First-principles data

compound	space group	case	method	result	lab value
tin selenide (SnSe)	Cmcm	-	rVV10	unit cell dimension a 4.324 angstrom; lattice parameter b 12.00 angstrom; unit-cell parameter c 4.348 angstrom; density ρ 5.819 g/cm³; average nearest-neighbor distance ⟨d_NN⟩ 2.766 angstrom; shortest bond length from Se to its first coordination sphere 2.766 angstrom	SnSe (Pnma): density 6.179 g/cm³
Mn₂NiZn intermetallic	P4/mmm	-	PBEsol	unit cell dimension a 2.898 angstrom; unit-cell parameter c 5.872 angstrom; density ρ 7.880 g/cm³; average nearest-neighbor distance ⟨d_NN⟩ 2.500 angstrom	-
DyCr₅Fe₂Cu₅ intermetallic	Imm2	-	PBE	unit cell dimension a 4.818 angstrom; lattice parameter b 8.400 angstrom; unit-cell parameter c 8.501 angstrom	-
Ag3Cu3NAs	Pmmm	-	PBE	unit cell dimension a 4.655 angstrom; lattice parameter b 4.802 angstrom; unit-cell parameter c 8.225 angstrom; density ρ 5.447 g/cm³; average nearest-neighbor distance ⟨d_NN⟩ 2.149 angstrom	-
barium nickel arsenide (BaNi₂As₂)	C2/m	-	PBEsol	unit cell dimension a 12.01 angstrom; lattice parameter b 4.111 angstrom; unit-cell parameter c 4.145 angstrom; density ρ 6.960 g/cm³; average nearest-neighbor distance ⟨d_NN⟩ 2.525 angstrom; β (conventional cell) 109.4 deg	-
HfMoSi₂C₄	P3m1	-3% isotropic strain within the (0001) plane	r²SCAN	unit cell dimension a 3.127 angstrom; unit-cell parameter c 11.15 angstrom; density ρ 6.660 g/cm³; average nearest-neighbor distance ⟨d_NN⟩ 1.931 angstrom; shortest bond length from Hf to its first coordination sphere 2.058 angstrom; longest center-to-vertex distance in the Hf coordination polyhedron 2.233 angstrom	-
4H-SiC	P63mc	-1.2% biaxial strain in the (0001) plane	PBEsol	unit cell dimension a 3.045 angstrom; unit-cell parameter c 10.11 angstrom; density ρ 3.283 g/cm³; average nearest-neighbor distance ⟨d_NN⟩ 1.870 angstrom; shortest bond length from Si to its first coordination sphere 1.869 angstrom; longest center-to-vertex distance in the Si coordination polyhedron 1.892 angstrom	unstrained SiC (4H, P63mc): a = 3.081, c = 10.085 Å, density 3.21 g/cm³
PdIn₄ intermetallic	Ccce	-	PBE	unit cell dimension a 6.392 angstrom; lattice parameter b 12.06 angstrom; unit-cell parameter c 6.413 angstrom; density ρ 7.599 g/cm³; average nearest-neighbor distance ⟨d_NN⟩ 2.809 angstrom	-